| Compound | Symmetry | Case | Method | Remark | Result | experiment |
|---|---|---|---|---|---|---|
| Ta4NbIr5(101) | P4/mmm, no. 123 | slab thickness = 11.3 Å | r2SCAN | - | surface energy 2.99 J/m² | - |
| NdRh2B2C | I4/mmm, no. 139 | - | PBEsol+SOC | - | magnetic moment 0.49 μB per atom | - |
| kotulskite (PdTe) | P63/mmc | - | TM | doubtful: it includes the strain energy of another functional's geometry | formation energy -0.35 eV per atom | formation enthalpy -9 kcal/mol (298 K) |
| Y5Co2Cu | Fmmm | neutral Cu vacancy, 32-atom cell, from the pure elements | r2SCAN | - | formation energy 1.34 eV | - |